DFT-LDA gives cubic Cu1 N1 V3 (space group Pm3̄m, cubic) (in the Co₃CuN lattice) a Hill-averaged Poisson ratio of 0.339, a longitudinal wave velocity of the polycrystalline aggregate of 9.291 km/s, a transverse elastic wave velocity in the polycrystal of 4.585 km/s and a θD from elastic constants of 722.8 K. DFT (PBEsol) predicts that cubic K2 O6 Ta1 Zr1 (space group Fm3̄m, cubic) has a Hill-averaged Poisson ratio of 0.263, a longitudinal wave velocity of the polycrystalline aggregate of 7.307 km/s, a transverse elastic wave velocity in the polycrystal of 4.145 km/s and a θD from elastic constants of 575.5 K. DFT (r2SCAN) predicts that cubic Mo5 V3 (space group Im3̄m, cubic) has a Hill-averaged Poisson ratio of 0.339, a longitudinal wave velocity of the polycrystalline aggregate of 6.413 km/s, a transverse elastic wave velocity in the polycrystal of 3.162 km/s and a θD from elastic constants of 431.4 K. DFT (r2SCAN) gives cubic Ru1 Ta7 (space group Im3̄m, cubic) a Hill-averaged Poisson ratio of 0.391, a longitudinal wave velocity of the polycrystalline aggregate of 4.153 km/s, a transverse elastic wave velocity in the polycrystal of 1.757 km/s and a θD from elastic constants of 228.4 K. DFT (r2SCAN) predicts that cubic Ca1 O4 Y2 (space group Fd3̄m, cubic) has a Hill-averaged Poisson ratio of 0.321, a longitudinal wave velocity of the polycrystalline aggregate of 6.647 km/s, a transverse elastic wave velocity in the polycrystal of 3.415 km/s and a θD from elastic constants of 453.3 K. DFT (r2SCAN) predicts that cubic Ir7 Ti1 (space group Fm3̄m, cubic) has a Hill-averaged Poisson ratio of 0.246, a longitudinal wave velocity of the polycrystalline aggregate of 5.612 km/s, a transverse elastic wave velocity in the polycrystal of 3.259 km/s and a θD from elastic constants of 443.4 K. PET-MAD-S 1.6 (machine-learned potential) gives Ba3Ag2Bi4 (space group C2/m) (on the lattice of Ba3Ag2Sb4) a Hill-averaged Poisson ratio of 0.367, a longitudinal wave velocity of the polycrystalline aggregate of 2.159 km/s, a transverse elastic wave velocity in the polycrystal of 0.989 km/s and a θD from elastic constants of 103.1 K. optB86b-vdW predicts that cubic Cu3 Mg1 (space group Pm3̄m, cubic) (in the Cu₃Ag lattice) has a Hill-averaged Poisson ratio of 0.318, a longitudinal wave velocity of the polycrystalline aggregate of 4.911 km/s, a transverse elastic wave velocity in the polycrystal of 2.537 km/s and a θD from elastic constants of 358.7 K. DFT (r2SCAN) gives cubic Mn2 V1 (space group Fd3̄m, cubic) a Hill-averaged Poisson ratio of 0.349, a longitudinal wave velocity of the polycrystalline aggregate of 7.050 km/s, a transverse elastic wave velocity in the polycrystal of 3.393 km/s and a θD from elastic constants of 501.1 K. B1WC predicts that cubic Al1 Ir1 Sr1 Ti1 (space group F4̄3m, cubic) has a Hill-averaged Poisson ratio of 0.439. DFT (r2SCAN) gives orthorhombic Ge1 O4 Ti1 (space group Cmmm, orthorhombic) (remark: doubtful: two programs disagree under PBEsol) a Hill-averaged Poisson ratio of 0.267 and a longitudinal wave velocity of the polycrystalline aggregate of 9.009 km/s. DFT (r2SCAN) predicts that cubic Cu1 Ir3 N1 (space group Pm3̄m, cubic) has a Hill-averaged Poisson ratio of 0.365, a longitudinal wave velocity of the polycrystalline aggregate of 4.831 km/s, a transverse elastic wave velocity in the polycrystal of 2.228 km/s and a θD from elastic constants of 318.1 K. BEEF-vdW predicts that cubic Mg6 Mn1 O8 (space group Fm3̄m, cubic) has a Hill-averaged Poisson ratio of 0.203, a longitudinal wave velocity of the polycrystalline aggregate of 8.697 km/s, a transverse elastic wave velocity in the polycrystal of 5.306 km/s and a θD from elastic constants of 805.9 K. DFT (PBEsol) gives HfAlS2 (space group R-3m) (on the lattice of HfInS2) a Hill-averaged Poisson ratio of 0.073, a longitudinal wave velocity of the polycrystalline aggregate of 3.037 km/s, a transverse elastic wave velocity in the polycrystal of 2.061 km/s and a θD from elastic constants of 234.4 K. Experimentally, Ar (Fm-3m) has a Poisson's ratio of 0.25 (solid, 0 K, sonic). HSE06+D3 predicts that face-centered cubic argon has a Hill-averaged Poisson ratio of 0.279. hybrid DFT (HSE06) predicts that cubic In2 O4 Pb1 (space group Fd3̄m, cubic) has a Hill-averaged Poisson ratio of 0.406, a longitudinal wave velocity of the polycrystalline aggregate of 4.627 km/s, a transverse elastic wave velocity in the polycrystal of 1.838 km/s and a θD from elastic constants of 250.0 K. vdW-DF2 predicts that SrSiS3 (space group Pm-3m) has a Hill-averaged Poisson ratio of 0.261, a longitudinal wave velocity of the polycrystalline aggregate of 5.528 km/s, a transverse elastic wave velocity in the polycrystal of 3.145 km/s and a θD from elastic constants of 366.7 K. hybrid DFT (HSE06) gives cubic N1 O3 Y4 (space group Pm3̄m, cubic) a Hill-averaged Poisson ratio of 0.237, a longitudinal wave velocity of the polycrystalline aggregate of 7.037 km/s, a transverse elastic wave velocity in the polycrystal of 4.131 km/s and a θD from elastic constants of 568.1 K. DFT-LDA predicts that TaF3Cl (space group Pm-3m) has a Hill-averaged Poisson ratio of 0.365. DFT (PBEsol) gives cubic Be4 Fe1 Sn1 (space group F4̄3m, cubic) a Hill-averaged Poisson ratio of 0.234, a longitudinal wave velocity of the polycrystalline aggregate of 6.981 km/s, a transverse elastic wave velocity in the polycrystal of 4.112 km/s and a θD from elastic constants of 632.3 K.